Computed values

Mo(C6H6)(CO)* dissociation into Mo(C6H6)* and CO* on O-precovered Mo(110) (8.0 O/nm²), surface cell area 1.12 nm² by harmonic transition-state theory on rev-vdW-DF2 (remark: this method missed its lab check on clean surfaces' barriers; the barrier may be too high, as the path starts above the reactants' lowest state; the layer rearranges into a higher form than its reference, and a lower one may exist) => log10 kb (s⁻¹ per site, unit coverages) at 300 °C 6.9
reaction Ru(PhEt)(chd)* → Ru(cyclo[CH2CHCHCHCHCH])(PhEt)* + H* on Ru(10-15), PhEt: ethylbenzene, chd: 1,3-cyclohexadiene by harmonic transition-state theory on RPBE//rev-vdW-DF2 => log10 kb (s⁻¹ per site, unit coverages) at 300 °C 9.1, log10 of the reactive sticking probability at 300 °C 0.0